{"formula": "tantalum nitride", "sg": "P-6m2, hexagonal", "case": "H randomly substituted for N, 11.8 per 100 lattice sites, or 24% of the N sites, atoms at rest, averaged over directions", "xc": "LDA + Kubo-Greenwood on PBEsol geometries", "remark": "not checked against measurements; unreliable and perhaps mostly an artifact, as the method gives even the perfect crystal a sizable resistivity; the host has few or slow carriers, so it may be off severalfold; many defects may have changed form on relaxing; not fully relaxed", "residual electrical resistivity [uOhm cm]": 384, "ratio of residual resistivity ρ_0 to defect content [μΩ cm per % of sites]": 33}
{"formula": "decomposition of surface-bound NH3 to surface-bound NH2 and H on Rh(111) with 7.9 coadsorbed NH per nm²", "case": "1.01 nm² cell", "xc": "optB88-vdW//rev-vdW-DF2", "remark": "the same calculation in rev-vdW-DF2 missed its lab check on clean surfaces' barriers; the layer rearranges into a higher form than its reference, and a lower one may exist; it binds differently on the clean surface", "transition-state energy relative to that on the clean surface, both referenced to the gas phase [eV]": 0.68}
{"formula": "gas-phase dissociative electron attachment e⁻ + AsH(iPr) → AsH + iPr⁻", "xc": "r²SCAN-D4//ωB97X-D3(BJ)", "remark": "not checked against measurements", "reaction threshold energy from thermochemistry at 0 K [eV]": 2.54}
{"formula": "Ni substituting for Al at the Σ3 (111)[1-10] symmetric tilt grain boundary in RuAl with the CsCl structure", "case": "one solute atom per 0.62 nm²", "xc": "RPBE", "remark": "not checked against measurements", "min E_seg vs. substitutional solute in bulk RuAl (E_seg < 0: segregation favored) [eV]": -0.31}
{"formula": "bare W(110) slab", "case": "tricarbonyl(trimethylenemethane)ruthenium adsorbed on a full inhibitor layer of acetic acid (bound by AcOH → C2H3O2* + ½ H2; 7.4 per nm²), less one molecule per cell,, 1.48 nm² cell, gas at 10 Pa", "xc": "transition-state theory on rev-vdW-DF2//r²SCAN+rVV10", "remark": "not checked against measurements; with estimated vibrations", "lg θ_eq for molecular adsorption at 250 °C, with no reactions considered": -12.0}
{"formula": "substitutional Zn on the Sn site in a freestanding puckered SnSe monolayer", "xc": "HSE06 hybrid DFT", "remark": "such sites, shapes and spins missed their lab check", "spin magnetic moment per supercell, charge state -1 [μB]": 1, "distance from Zn to the nearest Se atom, charge state q = -1 [Å]": 2.46, "Bader partial charge on the Zn atom, cell charge -1 [e]": 0.82, "spin magnetic moment per supercell, charge state -2 [μB]": 0.0, "distance from Zn to the nearest Se atom, charge state q = -2 [Å]": 2.43, "Bader partial charge on the Zn atom, cell charge -2 [e]": 0.82}
{"formula": "Ce-substituted Pca2₁ ZrO2, 6.25% of cation sites", "case": "(111) film at -2% biaxial strain, one quasi-random Zr30Ce2O64 cell, uniform polarization reversal through the tetragonal structure", "xc": "r²SCAN+rVV10", "remark": "not checked against measurements", "ferroelectric switching barrier [meV per formula unit]": 32.2, "energy of the switched state relative to the initial state, with the dopant sites unchanged [meV per formula unit]": 7.5, "P_sp (half the switching charge along c) [μC/cm2]": 55.0, "OOP spontaneous polarization [μC/cm2]": 32.8}
{"formula": "C incorporated on the Si sublattice where Si-terminated CoSi2(111) meets Ru(0001) in a coincidence lattice", "case": "one solute atom per 0.86 nm², matched at 7:13 surface cells, rotated by 5.2°, Ru strained by 2% and 2%", "xc": "r2SCAN meta-GGA", "remark": "not checked against measurements; an idealized interface, with no sites tried inside the Ru; the conductor would break within itself first", "free-surface segregation energy from a substitutional site in bulk CoSi2 (negative if bound) (solute on the Ru fracture surface) [eV]": -1.87}
{"formula": "one Kr atom on free-standing graphene with a ten-atom hole (two fused rings) whose 8 rim atoms each carry one H", "xc": "rev-vdW-DF2 on r²SCAN+rVV10 geometries", "remark": "r2SCAN+rVV10 missed its lab check on the few such cases measured", "adsorption energy E_ads in the physisorbed state (negative when bound) [eV]": -0.129}
{"formula": "beta-silicon carbide", "case": "vacancy–nitrogen defect pair (V(C)–N(C)), 3C polytype, charge 0, spin 1/2, about Cs symmetry, nucleus: Si with 4 C at 1.88 to 1.89 Å, 3.05 Å from the atom with the most spin, mean of 2 alike", "xc": "r²SCAN on HSE06 geometries", "remark": "the isotropic part lacks core polarization", "isotropic HFCC of ²⁹Si [MHz]": -9.83, "A_dip(²⁹Si) (A∥ = A_iso + 2A_dip) [MHz]": -1.38}
{"formula": "gaseous Ir(NO)⁻", "case": "doublet, anion of: nitrosyliridium", "xc": "ωB97X-D3(BJ)", "distance between Ir and N [Å]": 1.687}
{"formula": "two-atom system of uncharged Rh and Pb in free space", "case": "lowest electronic state found, relative to the separate atoms", "xc": "scalar-relativistic LDA", "remark": "not checked against measurements", "pair potential V(r) at r = 0.4 Å [eV]": 8212.1, "pair potential V(r) at r = 0.45 Å [eV]": 5732.7, "pair potential V(r) at r = 0.5 Å [eV]": 4128.5, "pair potential V(r) at r = 0.6 Å [eV]": 2295.4, "pair potential V(r) at r = 0.7 Å [eV]": 1325.7, "pair potential V(r) at r = 0.8 Å [eV]": 782.3}
{"formula": "diamond (carbon)", "case": "hydrogen–vacancy defect pair (H(i)–V(C)), in its lowest form at each charge", "xc": "HSE06 hybrid DFT", "lowest principal elastic dipole moment at charge +1 and E_F = E_v (positive sign: defect expands the lattice) [eV]": 1.3, "intermediate principal value of the elastic dipole tensor (positive = expansive) for charge state +1, Fermi level at the VBM [eV]": 1.4, "highest principal component of the elastic dipole tensor, P_max (charge state +1, Fermi level at the valence band maximum, positive for expansion of the host) [eV]": 17.0}
{"formula": "all-amorphous HfO2-on-InGaZnO4 stack", "case": "Zn atom (bonded to 5 O at 1.98 to 2.25 Å; 6.8 Å into the amorphous InGaZnO4 from the interface) in a stack", "xc": "HSE06 ΔSCF", "remark": "atoms' shifts narrowly missed their lab check; one small model of the interface", "core-level shift (CLS) of Zn 2p from its mean binding energy at interior sites of the amorphous InGaZnO4 [eV]": 0.02}
{"formula": "amorphous InGaZnO4 (a-InGaZnO4)", "case": "O atom (bonded to 1 In, 1 Ga and 1 Zn; 2.71 Å from the defect) at an O vacancy holding two H (charge 0; as two H on metals; the missing O was bonded to 1 In, 1 Ga and 1 Zn; nearest metals Ga at 1.9 Å, Zn at 2.3 Å, In at 2.5 Å, Ga at 2.8 Å and Ga at 3.1 Å)", "xc": "HSE06 on r²SCAN geometries", "remark": "such values missed their lab check; a learned potential made the glass; includes a lasting rearrangement of the glass", "NQCC C_Q for ¹⁷O [MHz]": 6.12}
{"formula": "interstitially incorporated Ru in amorphous Ru70Ta30", "case": "relaxed from the largest voids, mean over sites", "xc": "r2SCAN meta-GGA", "remark": "a learned potential made the glass", "net atomic charge of Ru at its resting site from Bader analysis [e]": -0.60, "Ru Bader volume at the local minimum [Å³]": 15.9, "atomic magnetic moment of Ru at a local energy minimum [μB]": 0.0, "shortest interatomic distance from Ru after relaxation [Å]": 2.50}